Computed values

MACE-MPA-0 (machine-learned potential) run on Fe3PtCo3W in #115 finished: bulk elastic modulus = 192 GPa
DFT (PBEsol) run on ZnGeN2 in R3m finished: bulk elastic modulus = 163 GPa
PET-MAD-S 1.6+D3(BJ) (machine-learned potential) run on ZnCd4MgTe6 in #8 finished: bulk elastic modulus = 41 GPa
PET-OMat-S (machine-learned potential) run on KPb2Br5 in I4/mcm finished: bulk elastic modulus = 13 GPa
DFT (PBEsol) run on Heusler AlMn2V in #225 (remark: doubtful) finished: bulk elastic modulus = 208 GPa
PET-MAD-S 1.6 (machine-learned potential) run on BiInPt6 in #123 finished: bulk elastic modulus = 177 GPa
EAM (force field) run on NiPt2Co in #8 finished: bulk elastic modulus = 222 GPa
PET-OMat-S (machine-learned potential) run on SnSi4Ge5 in #8 finished: bulk elastic modulus = 65 GPa